Relaxed structures from a DFT study of O on N's site at the perfect basal screw dislocation in GaN (P63mc)

They can include metastable forms and reference structures, such as a clean host or a free molecule. Learned potentials proposed many of the starting structures, and made any amorphous part.

The defect in the dipole's cell (Ga288N287O, net moment 1 μB), relaxed in r2SCAN:
576
Lattice="16.6421 -15.5336 1.5917 16.5744 15.5336 -1.592 0 0 12.7345" pbc="T T T"
N 23.261 7.474 -0.658
Ga 23.253 5.531 -0.552
Ga 10.364 8.086 -0.639
N 12.204 7.452 -0.482
Ga 21.423 8.107 -0.503
N 21.431 10.056 -0.489
Ga 12.208 10.673 -0.503
N 21.419 4.888 -0.384
Ga 12.219 5.501 -0.42
N 17.736 7.461 -0.403
Ga 15.896 8.094 -0.401
N 15.898 10.044 -0.409
Ga 17.737 10.684 -0.398
N 15.904 4.866 -0.312
Ga 17.739 5.511 -0.318
N 17.733 12.634 -0.327
Ga 15.893 13.269 -0.309
N 12.204 2.263 -0.183
Ga 21.381 2.939 -0.211
N 17.726 2.277 -0.13
Ga 15.893 2.916 -0.143
N 15.931 -0.316 0.138
Ga 17.761 0.33 0.113
N 21.445 -0.314 0.207
Ga 12.24 0.318 0.183
N 3.858 2.277 0.206
Ga 29.749 2.921 0.202
N 17.77 -2.901 0.321
Ga 15.931 -2.266 0.3
Ga 23.25 0.356 0.29
N 12.246 -2.918 0.394
Ga 21.461 -2.266 0.412
N 10.43 -0.323 0.381
N 25.984 2.26 0.435
Ga 10.413 -2.267 0.538
Ga 23.308 -4.845 0.642
N 23.299 -2.889 0.61
Ga 7.609 2.904 0.559
N 7.611 4.853 0.606
N 10.402 -5.497 0.664
Ga 26.039 5.532 0.686
N 27.011 -5.495 0.917
Ga 6.699 -4.842 0.947
N 9.429 7.442 0.939
Ga 24.195 8.109 0.91
N 6.69 -2.888 0.969
Ga 27.019 -2.26 1.02
N 24.213 4.876 1.019
Ga 9.442 5.489 0.958
N 27.03 -0.316 1.147
Ga 24.208 2.923 1.103
N 20.496 7.47 1.105
Ga 13.134 8.087 1.117
N 13.137 10.036 1.094
Ga 20.502 10.687 1.119
N 28.851 -2.913 1.181
Ga 4.853 -2.266 1.176
N 9.392 2.249 1.242
N 13.147 4.859 1.196
Ga 20.493 5.523 1.207
N 14.974 7.454 1.191
Ga 18.657 8.1 1.183
N 18.662 10.05 1.186
Ga 14.975 10.677 1.184
Ga 6.644 0.352 1.318
N 18.659 4.875 1.283
Ga 14.981 5.504 1.266
N 14.974 12.626 1.267
Ga 18.657 13.271 1.274
N 4.837 -0.315 1.389
N 32.532 -0.315 1.441
Ga 28.84 0.324 1.386
N 20.46 2.279 1.411
Ga 13.135 2.912 1.399
Ga 18.639 2.925 1.446
Ga 1.145 0.331 1.474
N 14.969 2.271 1.464
N 14.999 -13.261 1.722
Ga 18.677 -12.61 1.749
N 18.683 -0.314 1.733
Ga 15.001 0.322 1.713
N 13.176 -0.322 1.79
Ga 20.506 0.341 1.751
N 28.809 2.27 1.781
Ga 4.793 2.927 1.837
N 18.696 -10.659 1.911
Ga 15.018 -10.025 1.928
N 15.01 -2.906 1.908
Ga 18.691 -2.265 1.906
N 13.184 -10.667 2.003
Ga 20.533 -10.02 1.996
N 15.009 -8.076 1.998
Ga 18.693 -7.437 2.007
N 18.697 -5.486 1.998
Ga 15.01 -4.855 1.997
N 20.529 -2.901 2.003
Ga 13.171 -2.271 1.958
N 24.284 -0.305 2.006
Ga 9.445 0.32 1.963
N 6.589 2.244 2.023
Ga 26.986 2.922 2.002
N 20.533 -8.071 2.09
Ga 13.17 -7.436 2.074
N 13.172 -5.49 2.085
Ga 20.537 -4.853 2.066
N 9.463 -2.902 2.172
Ga 24.245 -2.254 2.211
N 26.995 4.866 2.219
Ga 6.661 5.488 2.187
N 9.456 -8.06 2.263
Ga 24.234 -7.45 2.292
N 24.241 -5.495 2.254
Ga 9.472 -4.851 2.269
N 7.631 -5.474 2.522
Ga 26.078 -4.857 2.495
N 23.263 7.456 2.52
Ga 10.365 8.077 2.543
N 26.069 -2.905 2.569
Ga 7.64 -2.253 2.551
N 10.387 4.85 2.592
Ga 23.265 5.503 2.619
N 12.206 7.447 2.701
Ga 21.427 8.101 2.682
N 21.433 10.053 2.696
Ga 12.21 10.664 2.681
N 3.921 -2.895 2.768
Ga 29.778 -2.271 2.801
N 7.686 -0.308 2.76
Ga 26.05 0.326 2.753
N 23.196 2.251 2.793
Ga 10.377 2.907 2.832
N 21.425 4.882 2.795
Ga 12.219 5.498 2.763
N 17.736 7.461 2.782
Ga 15.896 8.092 2.783
N 15.9 10.041 2.774
Ga 17.738 10.683 2.786
N 15.903 4.865 2.872
Ga 17.737 5.511 2.868
N 17.737 12.633 2.857
Ga 15.898 13.266 2.874
N 2.077 -0.312 3.04
N 29.783 -0.322 2.958
Ga 3.901 0.342 3.029
N 12.204 2.263 3.001
Ga 15.889 2.916 3.043
Ga 21.399 2.931 2.961
Ga 31.607 0.323 3.052
N 17.72 2.276 3.058
N 17.756 -13.257 3.319
Ga 15.926 -12.616 3.33
N 15.927 -0.317 3.324
Ga 17.755 0.329 3.3
N 21.444 -0.318 3.387
Ga 12.241 0.317 3.368
N 3.859 2.277 3.39
Ga 29.748 2.913 3.382
N 15.939 -10.667 3.505
Ga 17.774 -10.023 3.511
N 17.768 -2.902 3.507
Ga 15.929 -2.266 3.485
Ga 23.253 0.349 3.461
N 21.461 -10.656 3.589
Ga 12.253 -10.026 3.62
N 17.771 -8.073 3.593
Ga 15.932 -7.439 3.59
N 15.933 -5.49 3.591
Ga 17.772 -4.852 3.582
N 12.246 -2.913 3.579
Ga 21.459 -2.27 3.595
N 10.43 -0.322 3.565
N 25.994 2.244 3.559
N 12.239 -8.076 3.671
Ga 21.463 -7.443 3.696
N 21.466 -5.491 3.674
Ga 12.245 -4.859 3.683
Ga 10.413 -2.266 3.723
Ga 7.608 2.904 3.743
Ga 10.399 -7.436 3.837
Ga 23.306 -4.853 3.824
N 23.295 -2.898 3.789
N 7.611 4.853 3.791
Ga 26.047 5.499 3.85
N 23.3 -8.093 3.862
N 10.405 -5.488 3.852
N 27.013 -5.506 4.097
Ga 6.697 -4.838 4.135
Ga 9.442 5.488 4.143
N 9.43 7.441 4.124
Ga 24.199 8.094 4.089
N 6.689 -2.885 4.155
Ga 27.02 -2.277 4.199
N 24.218 4.857 4.196
N 27.039 -0.334 4.319
Ga 24.22 2.904 4.26
N 20.498 7.466 4.288
Ga 13.135 8.081 4.3
N 13.141 10.027 4.276
Ga 20.503 10.684 4.304
N 28.854 -2.922 4.365
Ga 4.852 -2.265 4.361
N 9.391 2.249 4.427
N 13.146 4.859 4.381
Ga 20.498 5.517 4.387
N 14.976 7.451 4.375
Ga 18.659 8.098 4.367
N 18.662 10.048 4.371
Ga 14.977 10.673 4.367
N 14.981 12.621 4.449
Ga 6.643 0.352 4.503
N 18.662 4.874 4.466
Ga 14.981 5.502 4.451
Ga 18.657 13.27 4.459
N 4.836 -0.315 4.574
N 32.542 -0.318 4.623
Ga 28.847 0.31 4.568
N 20.466 2.276 4.587
Ga 13.135 2.912 4.584
Ga 18.644 2.923 4.627
Ga 1.151 0.33 4.657
N 14.969 2.271 4.651
N 15.004 -13.263 4.906
Ga 18.679 -12.61 4.934
N 18.684 -0.315 4.916
Ga 15.001 0.322 4.899
Ga 20.509 0.338 4.932
N 13.176 -0.322 4.976
N 28.813 2.255 4.958
Ga 4.792 2.927 5.022
N 18.696 -10.66 5.097
Ga 15.016 -10.028 5.111
N 15.009 -2.908 5.094
Ga 13.17 -2.271 5.145
Ga 18.691 -2.266 5.09
Ga 9.445 0.321 5.148
Ga 26.993 2.913 5.138
N 13.182 -10.673 5.183
Ga 20.533 -10.021 5.18
N 15.008 -8.078 5.181
Ga 18.693 -7.438 5.193
N 18.696 -5.487 5.183
Ga 15.009 -4.857 5.183
N 20.529 -2.903 5.187
N 24.283 -0.321 5.176
N 6.588 2.245 5.207
N 20.533 -8.072 5.275
Ga 13.168 -7.444 5.257
N 13.172 -5.496 5.268
Ga 20.537 -4.855 5.25
N 9.461 -8.084 5.44
N 24.236 -5.504 5.437
N 9.462 -2.903 5.358
Ga 24.244 -2.269 5.388
N 26.999 4.851 5.392
Ga 6.662 5.488 5.373
Ga 24.232 -7.456 5.475
Ga 9.471 -4.853 5.457
N 7.632 -5.486 5.704
Ga 26.075 -4.876 5.672
N 26.063 -2.933 5.738
Ga 7.639 -2.252 5.737
N 23.267 7.447 5.7
Ga 10.364 8.08 5.73
N 10.387 4.851 5.777
Ga 23.271 5.493 5.795
N 7.686 -0.308 5.944
Ga 26.052 0.303 5.905
Ga 12.219 5.499 5.948
N 12.206 7.449 5.887
Ga 21.431 8.096 5.865
N 21.434 10.049 5.879
Ga 12.219 10.652 5.865
N 3.921 -2.897 5.953
Ga 29.786 -2.28 5.982
N 23.193 2.238 5.971
Ga 10.377 2.908 6.016
N 21.428 4.878 5.976
N 17.737 7.459 5.965
Ga 15.897 8.091 5.968
N 15.899 10.04 5.96
Ga 17.737 10.682 5.97
N 17.734 12.632 6.043
N 29.803 -0.332 6.133
Ga 21.401 2.926 6.138
N 15.905 4.864 6.057
Ga 17.74 5.509 6.052
Ga 15.895 13.266 6.061
N 2.075 -0.313 6.227
Ga 3.9 0.342 6.215
Ga 31.617 0.321 6.232
N 12.203 2.263 6.186
N 17.728 2.275 6.243
Ga 15.895 2.915 6.228
N 17.759 -13.257 6.503
Ga 15.928 -12.616 6.513
N 15.931 -0.317 6.508
Ga 17.76 0.328 6.485
N 21.446 -0.323 6.567
Ga 12.24 0.318 6.552
Ga 23.256 0.339 6.631
N 3.858 2.277 6.575
Ga 29.746 2.908 6.559
N 15.937 -10.667 6.689
Ga 17.772 -10.024 6.695
N 17.77 -2.902 6.692
Ga 15.93 -2.267 6.67
N 10.43 -0.323 6.749
N 25.98 2.227 6.685
N 21.461 -10.656 6.774
Ga 12.253 -10.034 6.801
N 17.77 -8.074 6.778
Ga 15.929 -7.442 6.774
N 15.933 -5.492 6.776
Ga 17.772 -4.853 6.767
N 12.245 -2.92 6.763
Ga 21.461 -2.273 6.777
N 12.239 -8.085 6.854
Ga 21.463 -7.443 6.881
N 21.467 -5.49 6.859
Ga 12.242 -4.868 6.867
Ga 10.413 -2.267 6.907
Ga 7.608 2.904 6.927
N 23.3 -8.092 7.049
Ga 10.396 -7.457 7.021
N 10.402 -5.503 7.035
Ga 23.307 -4.856 7.007
N 23.297 -2.902 6.972
N 7.612 4.853 6.975
Ga 26.055 5.457 7.04
N 27.013 -5.502 7.286
Ga 6.7 -4.845 7.318
N 6.69 -2.89 7.339
Ga 9.442 5.49 7.327
N 9.43 7.443 7.309
Ga 24.205 8.083 7.269
Ga 27.035 -2.33 7.353
N 27.086 -0.413 7.412
Ga 24.216 2.9 7.431
N 24.214 4.85 7.379
N 28.872 -2.942 7.547
Ga 4.853 -2.267 7.545
N 20.499 7.463 7.47
Ga 13.134 8.083 7.488
Ga 18.66 8.097 7.55
N 13.138 10.031 7.47
Ga 20.503 10.684 7.486
N 9.391 2.249 7.61
N 13.147 4.859 7.565
N 18.665 4.871 7.649
Ga 14.982 5.502 7.634
Ga 20.501 5.514 7.569
N 14.975 7.452 7.56
N 18.663 10.048 7.554
Ga 14.975 10.674 7.553
N 14.973 12.624 7.636
Ga 18.657 13.27 7.643
Ga 28.863 0.296 7.734
Ga 6.644 0.352 7.687
N 4.836 -0.316 7.758
N 32.534 -0.318 7.814
Ga 1.145 0.33 7.845
N 14.969 2.271 7.833
N 20.483 2.274 7.774
Ga 13.136 2.912 7.767
Ga 18.654 2.921 7.813
N 15.006 -13.265 8.087
Ga 18.676 -12.611 8.12
N 18.694 -0.314 8.101
Ga 15.001 0.322 8.082
Ga 20.523 0.335 8.118
N 28.83 2.238 8.138
N 13.177 -0.323 8.159
Ga 4.793 2.928 8.206
N 18.696 -10.66 8.281
Ga 15.011 -10.033 8.296
N 15.008 -2.91 8.277
Ga 13.17 -2.272 8.327
Ga 18.695 -2.264 8.275
N 24.289 -0.323 8.345
Ga 9.444 0.32 8.331
Ga 26.965 2.762 8.346
N 13.176 -10.681 8.369
Ga 20.533 -10.02 8.365
N 15.006 -8.082 8.366
Ga 13.162 -7.457 8.443
Ga 18.694 -7.437 8.376
N 18.699 -5.486 8.367
Ga 15.007 -4.86 8.366
Ga 20.539 -4.851 8.435
N 20.534 -2.898 8.374
N 6.588 2.244 8.391
N 20.533 -8.071 8.46
N 13.17 -5.505 8.453
N 9.462 -2.906 8.54
N 9.465 -8.114 8.627
N 24.242 -5.493 8.624
Ga 9.472 -4.857 8.638
Ga 24.247 -2.268 8.569
N 26.977 4.754 8.59
Ga 6.662 5.49 8.556
Ga 24.235 -7.449 8.661
N 7.635 -5.494 8.885
Ga 26.081 -4.859 8.865
N 26.077 -2.903 8.931
Ga 7.64 -2.254 8.919
N 23.264 7.454 8.88
Ga 10.364 8.084 8.914
Ga 26.116 0.256 8.958
N 10.387 4.851 8.96
Ga 23.264 5.504 8.977
Ga 21.429 8.099 9.046
Ga 12.205 10.674 9.049
N 3.92 -2.898 9.136
N 7.686 -0.31 9.127
Ga 12.219 5.5 9.132
N 12.204 7.45 9.071
N 17.737 7.459 9.148
N 15.899 10.043 9.144
N 21.434 10.051 9.062
Ga 29.776 -2.278 9.17
N 23.252 2.261 9.184
Ga 10.377 2.908 9.2
N 15.905 4.865 9.24
N 21.428 4.875 9.159
Ga 17.74 5.509 9.234
Ga 15.897 8.093 9.151
Ga 17.737 10.683 9.153
N 17.733 12.633 9.226
Ga 15.894 13.268 9.243
N 29.773 -0.328 9.333
Ga 21.422 2.923 9.322
N 2.075 -0.313 9.411
Ga 3.9 0.341 9.398
Ga 31.598 0.322 9.422
N 12.204 2.263 9.368
N 17.728 2.275 9.423
Ga 15.895 2.916 9.41
N 17.752 -13.258 9.689
Ga 15.919 -12.62 9.7
N 15.932 -0.317 9.69
Ga 12.24 0.318 9.735
Ga 17.761 0.329 9.666
N 21.476 -0.307 9.753
Ga 23.305 0.357 9.829
N 3.858 2.277 9.758
Ga 29.728 2.915 9.753
N 15.935 -10.67 9.873
Ga 17.771 -10.024 9.878
Ga 17.773 -4.851 9.949
N 12.245 -2.919 9.945
N 17.77 -2.901 9.874
Ga 15.931 -2.267 9.852
N 10.43 -0.323 9.932
N 21.462 -10.655 9.957
Ga 12.227 -10.067 9.987
N 12.229 -8.107 10.04
N 17.77 -8.074 9.961
Ga 15.93 -7.442 9.956
N 15.934 -5.492 9.958
N 21.471 -5.487 10.042
Ga 12.241 -4.866 10.047
Ga 21.47 -2.26 9.962
Ga 21.465 -7.44 10.065
Ga 10.412 -2.268 10.09
Ga 7.608 2.904 10.11
N 23.302 -8.089 10.232
Ga 10.394 -7.458 10.201
N 10.403 -5.504 10.216
Ga 23.31 -4.846 10.195
N 23.306 -2.889 10.162
N 7.612 4.854 10.158
Ga 26.039 5.459 10.215
O 25.905 2.54 10.253
N 27.01 -5.497 10.472
Ga 6.701 -4.848 10.499
N 6.69 -2.892 10.521
Ga 9.442 5.491 10.51
N 9.429 7.444 10.492
Ga 24.202 8.085 10.453
Ga 27.011 -2.246 10.566
N 24.182 4.909 10.582
N 13.135 10.039 10.646
N 28.841 -2.908 10.734
Ga 4.854 -2.268 10.727
N 27.003 -0.276 10.675
Ga 24.119 2.978 10.728
N 13.147 4.86 10.748
N 14.973 7.455 10.742
N 20.499 7.466 10.653
Ga 13.133 8.09 10.668
Ga 18.659 8.098 10.732
N 18.662 10.049 10.737
Ga 14.972 10.679 10.735
Ga 20.502 10.686 10.668
N 9.391 2.249 10.793
N 18.664 4.874 10.832
Ga 14.981 5.504 10.817
Ga 20.5 5.517 10.751
N 14.969 12.629 10.818
Ga 18.656 13.272 10.825
N 4.837 -0.316 10.94
Ga 28.822 0.335 10.931
Ga 6.644 0.352 10.869
N 32.532 -0.316 10.995
Ga 1.144 0.331 11.026
N 14.969 2.271 11.015
N 20.479 2.281 10.953
Ga 13.136 2.912 10.95
Ga 18.651 2.923 10.991
N 14.989 -13.263 11.279
Ga 18.677 -12.61 11.302
N 13.177 -0.323 11.341
N 18.695 -0.312 11.281
Ga 15.001 0.322 11.264
Ga 20.524 0.343 11.294
N 28.774 2.283 11.34
Ga 4.793 2.928 11.389
N 18.696 -10.66 11.463
Ga 15.01 -10.029 11.476
Ga 20.533 -10.019 11.547
N 15.006 -8.079 11.547
N 18.699 -5.486 11.549
Ga 15.008 -4.858 11.547
N 15.009 -2.908 11.46
Ga 13.17 -2.272 11.51
Ga 18.696 -2.263 11.456
Ga 9.445 0.32 11.514
N 13.173 -10.673 11.557
N 20.533 -8.07 11.642
Ga 13.165 -7.448 11.615
Ga 18.694 -7.436 11.559
N 13.171 -5.499 11.631
Ga 20.54 -4.85 11.617
N 20.535 -2.897 11.553
N 24.282 -0.291 11.567
N 6.588 2.244 11.574
N 9.463 -2.905 11.723
Ga 27.003 3.015 11.687
Ga 6.662 5.49 11.738
N 9.462 -8.106 11.803
Ga 24.235 -7.446 11.844
N 24.242 -5.49 11.808
Ga 9.471 -4.856 11.82
Ga 24.246 -2.243 11.765
N 27.002 4.931 11.804
Ga 26.079 -4.848 12.046
N 7.634 -5.491 12.07
N 26.07 -2.892 12.12
Ga 7.64 -2.254 12.101
N 10.388 4.851 12.143
N 3.92 -2.896 12.318
N 7.687 -0.309 12.31
Ga 26.041 0.35 12.303
Ga 29.773 -2.262 12.35
N 23.178 2.266 12.377
Ga 10.378 2.908 12.383
N 29.771 -0.31 12.506
N 2.075 -0.312 12.592
Ga 3.9 0.342 12.58
Ga 31.6 0.324 12.601
N 17.753 -13.257 12.871
Ga 15.922 -12.615 12.88
N 15.936 -10.666 13.054
N 21.462 -10.655 13.14
Ga 17.772 -10.023 13.06
N 17.77 -8.073 13.143
Ga 15.929 -7.44 13.138
N 15.933 -5.49 13.141
Ga 17.772 -4.851 13.132
Ga 12.263 -10.005 13.176
N 12.244 -8.063 13.223
Ga 21.464 -7.44 13.247
N 21.469 -5.487 13.225
Ga 12.243 -4.866 13.23
N 23.301 -8.089 13.414
Ga 10.394 -7.451 13.378
